compound, space group, case, method, electron affinity [eV]
ZrSnS₄ (zirconium tin sulfide), "Cm, #8", "atomically thin sheet, 2-layer", rVV10, 6.46